We ran RPBE//rev-vdW-DF2 on MoOCl3 adsorbed on B-precovered Mo(110) with 23.2 B atoms per nm² (surface cell area 1.12 nm²) (remark: the same calculation in rev-vdW-DF2 missed its lab check on clean surfaces; an adsorbed state may be short-lived; it may split as it lands) and found that its adsorption energy difference from the bare surface (positive if weaker) is 1.59 eV.
We ran r²SCAN+rVV10//rev-vdW-DF2 on SiH3SiH2 adsorbed on Si-precovered Ru(0001) with 11.8 Si atoms per nm² (surface cell area 1.02 nm²) (remark: the same calculation in rev-vdW-DF2 missed its lab check on clean surfaces; the surface itself rearranges; the layer rearranges into a lower form than its reference; an adsorbate has partly split; an adsorbed state may be short-lived) and found that its adsorption energy difference from the bare surface (positive if weaker) is 4.00 eV.